DFT results

Formula; Space group; System; Theory; Result
orthorhombic MnK2Se2; Ibam; -; r²SCAN+rVV10; "phonon MFP at 50% of cumulative κ_L at 300 K from the Boltzmann transport equation with r2SCAN 16.9 nm; four-phonon scattering fraction for heat-carrying modes at 300 K from the Boltzmann transport equation with r2SCAN 12.8 %"
Mg3Nb2O8; I41/a; (211) surface; DFT (r2SCAN); E_surf 1.18 J m-2